| crystal | space group | case | method | result |
|---|---|---|---|---|
| AlGa3P2Sb2 | R3m, no. 160 | - | CAM-B3LYP+SOC | theoretical band gap 2.46 eV |
| Al3InSbAs3 | P3m1, no. 156 | under biaxial strain of -1.5% in the (10-10) plane | r2SCAN meta-GGA | volume 25.3 Å³/atom |